C6H8CdN10O4 [C2/c]; r2SCAN+rVV10; mean Cd Bader volume 16.6 Å^3; mean C Bader volume 5.9 Å^3; mean O Bader volume 16.3 Å^3; mean N Bader volume 13.3 Å^3; mean H Bader volume 4.1 Å^3
Cs2InKSb2 [Ibam]; r2SCAN+rVV10; minimum In–Sb interatomic distance 2.93 Å; minimum K–Sb interatomic distance 3.46 Å; minimum Cs–Sb interatomic distance 3.80 Å
Ca2Au2InAl3 [Cm]; DFT-r2SCAN; ρλ along the worst axis 32.7 ×10⁻¹⁶ Ω m²
Rh5ScZr2 [Pbam]; DFT-r2SCAN; calculated Eg 0.00 eV